DFT results

formula; space group; system; method; remark; result
Bi1 In1 Se3(010) surface; Pnma; 4.1 Å thick film; DFT-HSE06; -; "average nearest-neighbor distance ⟨d_NN⟩ 2.614 Å; distance between the top and bottom atomic planes of the slab 3.883 Å; shortest interatomic distance 2.579 Å"
N1 O1 Zr4(110) surface; I4_1md; 5.4 Å thick film; DFT-PBEsol; -; "average nearest-neighbor distance ⟨d_NN⟩ 2.154 Å; distance between the top and bottom atomic planes of the slab 4.111 Å; shortest interatomic distance 2.089 Å"
Mo1 Pd7(100) surface; I4/mmm; 5.8 Å thick film; DFT-r2SCAN; -; "average nearest-neighbor distance ⟨d_NN⟩ 2.677 Å; distance between the top and bottom atomic planes of the slab 4.055 Å; shortest interatomic distance 2.607 Å"
Nb3 Se8 W1; Cm; sheet, 2 layers thick; r²SCAN+D3(BJ); -; "average nearest-neighbor distance ⟨d_NN⟩ 2.567 Å; vertical height h between the lowest and highest atoms 9.768 Å; mean spacing of neighbouring layers 6.411 Å"
Ti6In2O; Fm-3m; (111) surface, 19.1 Å film; DFT-r2SCAN; -; "average nearest-neighbor distance ⟨d_NN⟩ 2.314 Å; distance between the top and bottom atomic planes of the slab 17.47 Å; shortest interatomic distance 2.084 Å"
Ni8 W1(001) surface; I4/mmm; 5.3 Å thick film; DFT-r2SCAN; -; "average nearest-neighbor distance ⟨d_NN⟩ 2.447 Å; distance between the top and bottom atomic planes of the slab 3.483 Å; shortest interatomic distance 2.432 Å"
Ge2 Ni3(10-11) surface; R-3m; 8.3 Å thick film; DFT-r2SCAN; -; "average nearest-neighbor distance ⟨d_NN⟩ 2.381 Å; distance between the top and bottom atomic planes of the slab 7.239 Å; shortest interatomic distance 2.361 Å"
LiYbO2; -; (001) film, about 7 Å thick, with Y for the outermost Yb; DFT-PBEsol; doubtful; "average nearest-neighbor distance ⟨d_NN⟩ 2.196 Å; vertical height h between the lowest and highest atoms 5.588 Å; substituent–host nearest-neighbor distance in the film 2.196 Å"
ordered Sn0.5Ge0.5Se2; P2/m; sheet, 2 layers thick; r²SCAN+D3(BJ); -; "average nearest-neighbor distance ⟨d_NN⟩ 2.599 Å; vertical height h between the lowest and highest atoms 9.302 Å; mean spacing of neighbouring layers 6.197 Å"
Au1 Ni1; -; (001) film, ≈14 Å thick, Au → Ag substitution at the outermost Au sites; DFT-PBEsol; -; "average nearest-neighbor distance ⟨d_NN⟩ 2.502 Å; vertical height h between the lowest and highest atoms 11.61 Å; substituent–host nearest-neighbor distance in the film 2.634 Å"
La2 Sb1(001) surface; Pnma; 21.0 Å thick film; DFT-r2SCAN; -; "average nearest-neighbor distance ⟨d_NN⟩ 3.299 Å; distance between the top and bottom atomic planes of the slab 19.91 Å; shortest interatomic distance 3.156 Å"
ordered Sr0.2Ca0.8S(100) surface; C2/m; 11.6 Å thick film; DFT-HSE06; -; "average nearest-neighbor distance ⟨d_NN⟩ 2.713 Å; distance between the top and bottom atomic planes of the slab 10.50 Å; shortest interatomic distance 2.614 Å"
Sc2As; P4/nmm; (101) surface, 13.9 Å film; DFT-r2SCAN; -; "average nearest-neighbor distance ⟨d_NN⟩ 2.762 Å; distance between the top and bottom atomic planes of the slab 12.76 Å; shortest interatomic distance 2.623 Å"
γ-PdCl2; -; sheet, 1 layer thick; rVV10; -; "average nearest-neighbor distance ⟨d_NN⟩ 2.353 Å; vertical height h between the lowest and highest atoms 2.771 Å; lattice parameter a 3.906 Å; cell parameter along the b axis 6.525 Å"
Al3As2Sb; Pmn21; (010) surface, 12.4 Å film; DFT-HSE06; -; "average nearest-neighbor distance ⟨d_NN⟩ 2.482 Å; distance between the top and bottom atomic planes of the slab 10.83 Å; shortest interatomic distance 2.426 Å"
C1 Mg1 Ti2(11-20) surface; R3m; 6.1 Å thick film; DFT-r2SCAN; -; "average nearest-neighbor distance ⟨d_NN⟩ 2.260 Å; distance between the top and bottom atomic planes of the slab 4.508 Å; shortest interatomic distance 1.954 Å"
RbAgHgTe2; C2/m; (100) surface, 6.9 Å film; DFT-r2SCAN; -; "average nearest-neighbor distance ⟨d_NN⟩ 2.962 Å; distance between the top and bottom atomic planes of the slab 4.109 Å; shortest interatomic distance 2.788 Å"
Au1 Ni3 Sb8(0001) surface; R-3; 3.6 Å thick film; DFT-r2SCAN; -; "average nearest-neighbor distance ⟨d_NN⟩ 2.706 Å; distance between the top and bottom atomic planes of the slab 2.036 Å; shortest interatomic distance 2.657 Å"
Mg4ScZn5; P4/mmm; (110) surface, 4.6 Å film; DFT-r2SCAN; -; "average nearest-neighbor distance ⟨d_NN⟩ 2.767 Å; shortest interatomic distance 2.726 Å"
WNi2Cu; P4/mmm; (110) surface, 3.8 Å film; DFT-r2SCAN; -; "average nearest-neighbor distance ⟨d_NN⟩ 2.420 Å; distance between the top and bottom atomic planes of the slab 1.836 Å; shortest interatomic distance 2.405 Å"
Sr2In3Bi2; C2/m; (110) surface, 14.2 Å film; DFT-PBEsol; -; "average nearest-neighbor distance ⟨d_NN⟩ 3.073 Å; distance between the top and bottom atomic planes of the slab 12.33 Å; shortest interatomic distance 2.882 Å"
ordered Mn2Ga0.5Al2.5(100) surface; C2/m; 17.7 Å thick film; DFT-r2SCAN; -; "average nearest-neighbor distance ⟨d_NN⟩ 2.555 Å; distance between the top and bottom atomic planes of the slab 16.51 Å; shortest interatomic distance 2.507 Å"
Fe2 Hf1 Si2(010) surface; Pbcm; 10.4 Å thick film; DFT-PBEsol; doubtful; "average nearest-neighbor distance ⟨d_NN⟩ 2.349 Å; distance between the top and bottom atomic planes of the slab 9.833 Å; shortest interatomic distance 2.207 Å"
Ag1 Au1 Mg1 Y1; -; (110) film, ≈7 Å thick, Ag → In substitution at the outermost Ag sites; DFT-PBEsol; -; "average nearest-neighbor distance ⟨d_NN⟩ 2.872 Å; vertical height h between the lowest and highest atoms 5.838 Å; substituent–host nearest-neighbor distance in the film 2.950 Å"
C3 Si5(11-20) surface; P3m1; 6.3 Å thick film; DFT-r2SCAN; -; "average nearest-neighbor distance ⟨d_NN⟩ 1.819 Å; distance between the top and bottom atomic planes of the slab 6.191 Å; shortest interatomic distance 1.746 Å"
Ag1 Cu1 Ni1 Sn1(010) surface; P2_1/m; 4.3 Å thick film; DFT-r2SCAN; -; "average nearest-neighbor distance ⟨d_NN⟩ 2.554 Å; distance between the top and bottom atomic planes of the slab 2.748 Å; shortest interatomic distance 2.522 Å"
Cu1 Mn4 Ti5(110) surface; P4/mmm; 8.4 Å thick film; DFT-PBEsol; -; "average nearest-neighbor distance ⟨d_NN⟩ 2.466 Å; distance between the top and bottom atomic planes of the slab 6.374 Å; shortest interatomic distance 2.393 Å"
Al2 Ba1 Ge2(100) surface; I4/mmm; 8.5 Å thick film; DFT-PBEsol; -; "average nearest-neighbor distance ⟨d_NN⟩ 2.720 Å; distance between the top and bottom atomic planes of the slab 6.695 Å; shortest interatomic distance 2.481 Å"
Pt3 Rh2(110) surface; I4/mmm; 7.7 Å thick film; DFT-r2SCAN; -; "average nearest-neighbor distance ⟨d_NN⟩ 2.680 Å; distance between the top and bottom atomic planes of the slab 5.703 Å; shortest interatomic distance 2.672 Å"
Mg1 Pt1 Rh1 Sc1(110) surface; F-43m; 4.5 Å thick film; DFT-r2SCAN; -; "average nearest-neighbor distance ⟨d_NN⟩ 2.621 Å; distance between the top and bottom atomic planes of the slab 2.530 Å; shortest interatomic distance 2.562 Å"
ordered GaP0.5Sb0.5(11-20) surface; P3m1; 8.1 Å thick film; DFT-r2SCAN; -; "average nearest-neighbor distance ⟨d_NN⟩ 2.432 Å; distance between the top and bottom atomic planes of the slab 7.162 Å; shortest interatomic distance 2.281 Å"
Ir4 Nb5 Pd1(101) surface; P4/mmm; 8.4 Å thick film; DFT-r2SCAN; -; "average nearest-neighbor distance ⟨d_NN⟩ 2.684 Å; distance between the top and bottom atomic planes of the slab 7.654 Å; shortest interatomic distance 2.604 Å"